DFT results

Formula  Case  Method  Remark  TS energy (relative to the isolated molecule and bare glass) [eV]
hydrogenated amorphous silicon-carbon alloy (a-SiC:H) with 42 at.% H (model composition Si40C44H60)  reaction Si-H + HF → Si-F + H2 of one molecule with one Si-H bond, lowest value found among bonds of this type  r2SCAN on r2SCAN+rVV10 geometries  barely checked against measurements; the glass is a bond-switching model; probably about 0.2 eV too low, to judge by coupled cluster on molecules  0.91